Crystal, Symmetry, Theory, Volume [Å^3/atom]
Ge₄Si, #12, DFT-LDA, 21.3
WAg₂Cu intermetallic, #47, r2SCAN+D3(BJ)-ATM, 15.3